Computed values

Crystal; Space group; Case; Theory; Result
monoclinic TcK3N3; P21/c, #14; H interstitial; the study of a defect (r2SCAN, against HSE06's band edges); "defect formation energy of interstitial hydrogen in the +1 charge state for EF at the top of the valence band -0.08 eV; defect formation energy for a midgap Fermi level, minimized over the allowed atomic chemical potentials 1.09 eV"
Cu10Hg3Zn2Sn5S20; C2; interstitial H; r2SCAN, against HSE06's band edges; defect formation energy of interstitial hydrogen in the +1 charge state for EF at the top of the valence band 0.82 eV
Ag2SnSe3; Cc; interstitial H; r2SCAN+rVV10, against HSE06's band edges; defect formation energy of interstitial hydrogen in the +1 charge state for EF at the top of the valence band 0.63 eV
hexagonal cadmium telluride (CdTe); P6222, #180; H interstitial; the study of a defect (r2SCAN+rVV10, against HSE06's band edges); "defect formation energy of interstitial hydrogen in the +1 charge state for EF at the top of the valence band 0.94 eV; defect formation energy for a midgap Fermi level, minimized over the allowed atomic chemical potentials 1.40 eV"
tetragonal Ag6SiO8S; I41/amd, #141; H interstitial; r2SCAN, against HSE06's band edges; defect formation energy of interstitial hydrogen in the +1 charge state for EF at the top of the valence band 0.04 eV
Na3ReN3; P21/c; interstitial H; the study of a defect (r2SCAN, against HSE06's band edges); "defect formation energy of interstitial hydrogen in the +1 charge state for EF at the top of the valence band -0.03 eV; defect formation energy for a midgap Fermi level, minimized over the allowed atomic chemical potentials 1.33 eV"
cubic perovskite STO; -; H interstitial; r2SCAN, against HSE06's band edges; defect formation energy of interstitial hydrogen in the +1 charge state for EF at the top of the valence band -1.30 eV
AgCuHgSiSe4; I-4; interstitial H; r2SCAN, against HSE06's band edges; defect formation energy of interstitial hydrogen in the +1 charge state for EF at the top of the valence band 0.80 eV